First-principles data

compound & symmetry & case & method & remark & result \\
\hline
SrTi4(AsO4)6 & R-3 & at 300 K & r2SCAN & - & phonon thermal conductivity in the a direction inside one 100 nm grain 1.4 W/m·K; b-axis lattice thermal conductivity of a single 100 nm grain 1.4 W/m·K \\
Ce$_{3}$K$_{3}$S$_{8}$U & R$\bar{3}$m & - & r2SCAN+rVV10 & - & K 3p electron count per atom (filled states) 6.0; DOS-weighted average of E − E$_{VBM}$ over occupied K 3p states -14.42 eV; Ce 5d electron count per atom (filled states) 1.7; Ce 4f electron count per atom (filled states) 1.2; DOS-weighted average of E − E$_{VBM}$ over occupied Ce 4f states -0.32 eV; U 6d electron count per atom (filled states) 2.3 \\
Ni$_{3}$Sn$_{4}$(100) (C2/m)/TiO$_{2}$(112) (I4$_{1}$/amd) & - & - & r2SCAN+rVV10 & - & interfacial dipole energy -0.99 eV \\
Fe$_{5}$RhTa$_{6}$ & Immm & - & r2SCAN with spin–orbit coupling & - & magnetocrystalline anisotropy constant 0.095 MJ/m³; magneto-crystalline anisotropy energy E$_{MCA}$ 0.021 meV per magnetic atom \\
TaP(001) (I4$_{1}$md)/HfZrO$_{4}$(001) (P$\bar{1}$) [baddeleyite (001)] & - & - & r2SCAN+rVV10 & - & interfacial dipole energy -0.16 eV \\
Gd$_{6}$I$_{10}$Ir & P$\bar{1}$ & 193Ir Mössbauer spectroscopy & r2SCAN+rVV10 & - & nuclear quadrupole splitting of Ir 6.64 mm/s; V$_{zz}$(Ir) 42.1 ×10²¹ V/m²; η$_{Q}$(Ir) 0.39 \\
NiPtY$_{2}$ & Pmn2$_{1}$ & - & r2SCAN & - & V$_{zz}$(Pt) -17.2 ×10²¹ V/m²; η$_{Q}$(Pt) 0.99 \\
AuNbPdZn & P4mm & - & r2SCAN & - & V$_{zz}$(Nb) -0.83 ×10²¹ V/m²; magnitude of C$_{Q}$(Nb) 6.41 MHz; Nb NQR frequency ν$_{NQR}$ (highest line) 1.07 MHz \\
BiTeCl on MoTe2 & - & - & HSE06 with a spin-orbit shift & unreliable, as it has next to no gap & computed bandgap of the bottom layer 1.367 eV; computed bandgap of the top layer 1.337 eV \\
eulytine-type Bi$_{4}$Ge$_{3}$O$_{12}$ & - & Sb$_{\mathrm{Ge}}$ center, optimal growth conditions for forming the defect & r2SCAN with HSE06 band edges & - & defect formation energy at the valence band maximum (q = +1) -1.12 eV; defect formation energy at the valence band maximum (q = 0) 1.94 eV; defect formation energy at the valence band maximum (q = -1) 4.11 eV \\
2H-S$_{2}$W & P6$_{3}$/mmc & K$_{\mathrm{i}}$ center & r2SCAN+rVV10 with HSE06 band edges & - & trap level E$_{t}$ − E$_{v}$ (0/+) 1.50 eV; donor ionization energy (0/+) 0.08 eV \\
AuBaSbTe$_{3}$ & P2$_{1}$/m & 197Au Mössbauer spectroscopy & r2SCAN+rVV10 & - & nuclear quadrupole splitting of Au 0.67 mm/s; V$_{zz}$(Au) 5.59 ×10²¹ V/m²; η$_{Q}$(Au) 0.93 \\
In$_{0.5}$Al$_{0.5}$P–In$_{0.3125}$Al$_{0.6875}$As heterointerface grown on In$_{0.5}$Al$_{0.5}$P(001) & - & - & HSE06 with spin–orbit coupling & - & CBO (second layer − the first layer) 0.005 eV \\
Al$_{2}$LaY$_{6}$ & C2/m & - & r2SCAN & - & V$_{zz}$(La) -8.40 ×10²¹ V/m²; η$_{Q}$(La) 0.31; magnitude of C$_{Q}$(La) 41.8 MHz; La NQR frequency ν$_{NQR}$ (highest line) 8.87 MHz; V$_{zz}$(Al) 0.27 ×10²¹ V/m²; η$_{Q}$(Al) 0.50 \\
Li3GdSb2 & P-3m1 & - & r2SCAN with spin–orbit coupling & - & magnetocrystalline anisotropy constant 0.14 MJ/m³; magneto-crystalline anisotropy energy E$_{MCA}$ 0.11 meV per magnetic atom \\
O$_{9}$Si$_{3}$SnSr & P$\bar{6}$c2 & Sb$_{\mathrm{Sn}}$ center, optimal growth conditions for forming the defect & r2SCAN with HSE06 band edges & - & energy of defect formation with the Fermi level at the gap centre -0.10 eV \\